DFT results

hybrid DFT (HSE06) run on Au6InBi5 (space group R32) (remark: doubtful) finished: ΔE_mix vs. P63/mmc AuBi and P63/mmc AuIn = 7.429 meV/atom